Calculated properties

r2SCAN+rVV10 predicts that La6Ge2PSe3 (C2/m) has a shortest La–Ge distance of 3.00 angstrom, a shortest La–P distance of 3.01 angstrom and a shortest La–Se distance of 3.11 angstrom. r²SCAN gives BaZnGeO4 (P63) a shortest Ge–O distance of 1.75 angstrom, a shortest Zn–O distance of 1.93 angstrom and a shortest Ba–O distance of 2.62 angstrom. r²SCAN predicts that AgMg2Pd (Fm-3m) has a shortest Mg–Ag distance of 2.79 angstrom and a shortest Mg–Pd distance of 2.79 angstrom. r²SCAN predicts that ordered Ba0.75Sr0.25Ag (Pmm2) has a first-neighbor distance r(Ag–Ag) of 2.93 angstrom, a shortest Sr–Ag distance of 3.34 angstrom and a shortest Ba–Ag distance of 3.44 angstrom. r2SCAN+U+rVV10 predicts that Cl8Fe2NiTl (Cm) has a shortest Fe–Cl distance of 2.18 angstrom, a shortest Ni–Cl distance of 2.34 angstrom and a shortest Tl–Cl distance of 3.07 angstrom. r2SCAN+rVV10 gives AgAuNa2Te2 (P-6m2) a shortest Ag–Te distance of 2.71 angstrom, a shortest Au–Te distance of 2.71 angstrom and a shortest Na–Ag distance of 3.38 angstrom. r²SCAN predicts that Au3Pd4Pt2 (C2/m) has a shortest Pd–Au distance of 2.79 angstrom, a first-neighbor distance r(Pt–Pt) of 2.79 angstrom and a shortest Pd–Pt distance of 2.80 angstrom. r2SCAN+rVV10 predicts that C8H5NO8U (C2/c) has a shortest N–H distance of 1.03 angstrom, a shortest H–C distance of 1.08 angstrom, a shortest C–O distance of 1.25 angstrom, a first-neighbor distance r(C–C) of 1.38 angstrom and a shortest U–O distance of 1.78 angstrom. r2SCAN+rVV10 predicts that Cl8H2KRh (P-1) has a shortest H–Cl distance of 1.31 angstrom, a shortest Rh–Cl distance of 2.28 angstrom and a shortest K–Cl distance of 3.29 angstrom. r²SCAN gives LuO3Y (Pnma) a shortest Lu–O distance of 2.17 angstrom and a shortest Y–O distance of 2.23 angstrom. r2SCAN+rVV10 gives AmCl6Cs2K (Fm-3m) a shortest Am–Cl distance of 2.68 angstrom, a shortest K–Cl distance of 2.92 angstrom and a shortest Cs–Cl distance of 3.96 angstrom. r²SCAN predicts that As2CaLaPt2 (P-3m1) has a shortest Pt–As distance of 2.48 angstrom, a shortest Ca–Pt distance of 3.19 angstrom and a shortest La–As distance of 3.23 angstrom.